[r2SCAN+rVV10] atomic N adsorbed on Si(111), with one CH3 on each top Si atom, 0.87/nm² coverage (remark: a bond of the surface opens): vacuum level shift upon adsorption = 0.02 eV, absolute Hirshfeld spin moment of the adsorbate = 0.06 μ_B